First-principles data

Within HSE06, an In vacancy near the pseudomorphic In₀.₅Ga₀.₅As/InP(001) interface (distance from interface 1 into In₀.₅Ga₀.₅As = 2.2 Å, 4 bonds to As) (remark: one site in one model; the defect moves or rebonds away from this site; this method missed its lab check) is found to have an A_iso(115In) of the atom with the highest spin population, q = +2 of 733.2 MHz.
an As vacancy near the interface of Al2O3 on As-terminated In0.5Ga0.5As(001) (6.8 Å into the In0.5Ga0.5As from interface 1, the upper As-terminated (001) face of In0.5Ga0.5As against Al2O3, at a site bonded to 2 Ga + 2 In) was studied in HSE06 (remark: one site in one model; this method missed its lab check), where its A_iso(115In) of the atom with the highest spin population, q = +2 equals 643.1 MHz.